DFT results

## Ga2AsP (space group P-4m2), neutral Ga vacancy (next to 4 P), 32-atom cell
DFT (LDA) results
remark: doubtful
total magnetic moment per cell: 0.000 Bohr magnetons
maximum local spin moment: 0.000 Bohr magnetons

## AlCu (space group R-3m), neutral Al vacancy, 32-atom cell
DFT-PBE results
mean outward NN displacement Δr around the defect: -0.017 angstrom
largest host-atom relaxation distance: 0.056 angstrom

## HfZrMo<sub>2</sub>W<sub>2</sub> (space group Imm2)
SevenNet-0 (machine-learned potential) results
incompressibility: 205 GPa

## TiSi (space group Cmmm), magnesium at the titanium position (Mg<sub>Ti</sub>), 1 in 16
DFT-PBEsol results
energy of substitution: 1.60 eV

## Mo<sub>3</sub>Al<sub>3</sub>SiGe<sub>2</sub> (space group C2)
DFT (r2SCAN) results
calculated band gap: 0.00 eV

## zinc-blende SiGe
DFT-PBE results
calculated widest gap in the density of states around E<sub>F</sub>: 0.563 eV
calculated energy gap between occupied and unoccupied states: 0.563 eV
lab value: Si0.5Ge0.5 (alloy, amorphous): optical gap 1.45 eV (film, hydrogenated a-Si,Ge:H, about 50 at.% Ge, glow discharge, Tauc plot)

## ZnGaPS (space group R3m), (11-20) surface plane, 7.6 Å film
HSE06@PBE results
electron affinity: 3.43 eV

## beta-MnB, (001) surface plane, 8.1 Å film
DFT-PBEsol results
remark: doubtful
density of states N(E) averaged over approximately E<sub>F</sub> ± 0.2 eV: 0.662 states/eV per atom

## IrCo<sub>4</sub> (space group C2/m), (100) surface plane, 7.3 Å film
revPBE results
net magnetization: 1.44 μB per atom

## GeSiO<sub>4</sub> (space group Cmmm), (010) surface plane, 6.1 Å film
HSE06@PBE results
electron affinity: 5.11 eV

## SiCO<sub>4</sub>, (010) surface slab, about 8 Å thick (on the ordered crystal's own axes), with Se for the outermost O
hybrid DFT (HSE06) results
calculated min. direct gap: 3.689 eV

## In<sub>2</sub>GaP<sub>3</sub> (space group P3m1), lead at the indium position (Pb<sub>In</sub>) (site 2 of 2), 1 in 8
MACE-MPA-0 (machine-learned potential) results
energy of substitution: 1.33 eV